DFT results

Formula; Symmetry; Theory; Photon-energy span of the hyperbolic band [eV]; C*; CIELAB lightness; a*; Yellowness (b*); Lowest plasma energy ħω_p over all polarisations [eV]
Mg₂Zn; I4/mmm; r2SCAN; 0.00; 0.00; 95; 0.00; 0.00; 8.37